formula  system  functional  remark  result
tellurium-doped GaP (F-43m) with a dopant concentration of 7.7×10²⁰ atoms/cm³ (3.12% of the phosphorus replaced)  neutral dopants in a periodic supercell, undoped r2SCAN lattice parameters, without SOC  LAK on r²SCAN geometries  not checked against measurements  energy shift of the top of the valence band on doping, with the cores of the host atoms lined up -0.029 eV; spectral weight PKm(k) of the valence band edge state 99 %; proportion of the VBM wavefunction residing on Te 3.4 %; EC(doped) − EC(undoped) with the host cores aligned -0.067 eV; unfolded weight at the conduction band edge Ec 95 %; CBM weight on Te 2.8 %
2H-WSe2:Mo (P63/mmc, [Mo] = 6.7×10²⁰ cm⁻³, 4.17% of W sites)  layered bulk, neutral dopants in a periodic supercell, undoped r2SCAN+rVV10 lattice parameters, without SOC  HSE06 on r²SCAN+rVV10 geometries  not checked against measurements  energy shift of the top of the valence band on doping, with the cores of the host atoms lined up -0.006 eV; spectral weight PKm(k) of the valence band edge state 100 %; proportion of the VBM wavefunction residing on Mo 4.0 %; EC(doped) − EC(undoped) with the host cores aligned -0.009 eV; unfolded weight at the conduction band edge Ec 99 %; CBM weight on Mo 7.4 %
α-Ga2O3:F (R-3c) with 1.04% of O replaced by F (6.5 × 10^20 cm^-3)  neutral dopants in a periodic supercell, undoped r2SCAN lattice parameters, without SOC  LAK on r²SCAN geometries  not checked against measurements  energy shift of the top of the valence band on doping, with the cores of the host atoms lined up -0.019 eV; spectral weight PKm(k) of the valence band edge state 97 %; proportion of the VBM wavefunction residing on F 0.0 %; EC(doped) − EC(undoped) with the host cores aligned -0.058 eV; unfolded weight at the conduction band edge Ec 99 %; CBM weight on F 0.3 %
3C-SiC (F-43m) at a substitutional S doping level of 7.6×10²⁰/cm³ (1.56% of Si sites)  periodic dopant array, charge state q = 0, cell fixed to the undoped r2SCAN lattice, local symmetry -43m, no SOC  DFT (r2SCAN)  not checked against measurements; another form is close in energy, and other methods may prefer it  energy shift of the top of the valence band on doping, with the cores of the host atoms lined up -0.032 eV; spectral weight PKm(k) of the valence band edge state 96 %; proportion of the VBM wavefunction residing on S 0.2 %; EC(doped) − EC(undoped) with the host cores aligned -0.102 eV; unfolded weight at the conduction band edge Ec 97 %; CBM weight on S 5.6 %